Simulation summary

With DFT (r2SCAN), we obtain for praseodymium tantalum oxide (PrTaO4) (P2/c, no. 13) a crystallographic density Dx of 7.93 g/cm³ and a decomposition energy (negative if stable) of -66 meV per atom.
Calculations on α-SnS (Pnma, no. 62) with DFT (r2SCAN) yield a computed bandgap of 1.17 eV. In the lab, it shows a band gap of 1.08 eV (300 K, optical absorption).
Calculations on Si4O7(OH)2 (C2/c, no. 15) with r2SCAN+rVV10 yield a mean atomic volume of 11.8 Å^3/atom.
Calculations on orthorhombic GeSe with hybrid DFT (HSE06) yield a computed bandgap of 0.36 eV. Experimentally, it has a band gap of 1.1 eV (orthorhombic distorted rocksalt).
Calculations on thallium copper selenide (TlCuSe) (P4/nmm, no. 129) with hybrid DFT (HSE06) yield a mean atomic volume of 24.2 Å^3/atom.
Calculations on KPbO2 (R-3m) with r2SCAN+rVV10 (remark: the magnetic order is undecided) yield a largest local moment of 0.15 μ_B, a μ0M of 0.07 T, a magnitude of the spin polarisation P at the Fermi energy of 40 % and an energy gain of the FM state over the most stable alternative spin configuration of 1 meV per magnetic atom.
Calculations on K4Ac7Cl25 (Pm) with HSEsol yield a mean atomic volume of 28.7 Å^3/atom.
With PET-OMat, harmonic (on a structure that the potential relaxed and DFT didn't), we obtain for NaLuMnSc2F12 (P1, no. 1) a lowest Γ-point optical phonon frequency from a machine-learned potential (negative if imaginary) of 73 cm^-1, a MLIP highest zone-center phonon frequency without the non-analytical correction of 466 cm^-1, a lowest vibrational wavenumber among modes that double the unit cell (machine-learned force field, negative when imaginary) of 28 cm^-1, a most negative phonon frequency (MLIP, 0 if no imaginary modes) of 0 cm^-1, a maximum phonon frequency (machine-learning potential) of 531 cm^-1 and a ⟨ωph⟩ (ML potential) of 264 cm^-1.
With hybrid DFT (HSE06), we obtain for V6SeS11 (Pmn2_1, no. 31) a computed bandgap of 0.66 eV.
With DFT (r2SCAN), we obtain for the Li-Cu-Sn compound LiCu2Sn (P6_3/mmc, no. 194) a crystallographic density Dx of 7.00 g/cm³, a decomposition energy (negative if stable) of 15 meV per atom, a cohesive energy of 3.34 eV atom⁻¹ and a total density of states (TDOS) at EF of 0.21 per eV per atom.
With DFT (r2SCAN), we obtain for cadmium gold fluoride (CdAu2F8) (P422, no. 89) a crystallographic density Dx of 6.49 g/cm³ and a cohesive energy of 2.88 eV atom⁻¹.
Calculations on α-quartz SiO2 with DFT (r2SCAN) yield a shear modulus of elasticity of 44.2 GPa and a Young's modulus E of 96 GPa. In the lab, SiO2 (P3221) shows a shear modulus of 45 GPa (quartz, isotropic polycrystalline average) and a Young's modulus of 76 GPa (quartz, single crystal, whisker, tensile along whisker axis).
With DFT (r2SCAN), we obtain for Sr2ClF3 (P-3m1) a crystallographic density Dx of 4.24 g/cm³ and a decomposition energy (negative if stable) of 63 meV per atom.
Calculations on the Co-Rh-Pt compound Co2Rh2Pt (P4_12_12, no. 92) with DFT (r2SCAN) yield a largest local moment of 2.20 μ_B, a μ0M of 1.14 T, a magnitude of the spin polarisation P at the Fermi energy of 15 % and an energy gain of the FM state over the most stable alternative spin configuration of 124.7 meV per magnetic atom.
With DFT (r2SCAN), we obtain for the Ba-Sr-Au compound Ba8Sr4Au3 (P-3m1, no. 164) a crystallographic density Dx of 4.14 g/cm³, a cohesive energy of 2.57 eV atom⁻¹ and a total density of states (TDOS) at EF of 0.72 per eV per atom.
Calculations on thallium cobalt chloride (Tl3CoCl5) (I4/mcm, no. 140) with r2SCAN+U+rVV10 yield a crystallographic density Dx of 5.75 g/cm³ and a decomposition energy (negative if stable) of 3 meV per atom.